Computed values

orthorhombic Y4CN (space group Imma) was studied in r2SCAN, where its states at Fermi level equals 0.52 per eV per atom and its unenhanced Sommerfeld coefficient equals 7.38 mJ/(mol K²).

Within r2SCAN + SOC, n-type conduction in monoclinic Bi2GeO5 (space group C2/c) is found to have a Seebeck coefficient at 300 K (doping 1e+21 per cm³) of -36 μV/K.

Within HSE06 + SOC, hole transport in beta-cesium lead bromide is found to have a highest power factor over relaxation time (with a coefficient of at least 100 microvolt per K, 600 K) of 4.8 ×10¹⁰ W/(m K² s).

Within r2SCAN, Na2Hg2OsO6 (space group C2/m) is found to have a field gradient Vzz (Hg) of -72.0 ×10²¹ V/m² and a field gradient's asymmetry (Hg) of 0.02.

Within r2SCAN+rVV10, monoclinic Pd(SO4)2 (space group C2/m) (temperature: 600 K) is found to have a frequency below which heat is carried (50%) of 81 cm-1.

Within r2SCAN, orthorhombic NiRuPt2 (space group Pmmm) is found to have a field gradient Vzz (Ni) of -1.43 ×10²¹ V/m², a field gradient's asymmetry (Ni) of 0.01, a quadrupole coupling size (Ni) of 5.59 MHz, a highest NQR line (Ni) of 2.80 MHz and a field gradient's asymmetry (Ru) of 0.23.

tetragonal TiCoCu (space group I4mm) was studied in r2SCAN + SOC, where its magnetic anisotropy energy equals -0.17 meV per magnetic atom.

monoclinic Ba2Pd2Au (space group C2/m) was studied in r2SCAN, where its field gradient Vzz (Au) equals 30.4 ×10²¹ V/m², its field gradient's asymmetry (Au) equals 0.09, its quadrupole coupling size (Au) equals 402 MHz and its highest NQR line (Au) equals 201 MHz.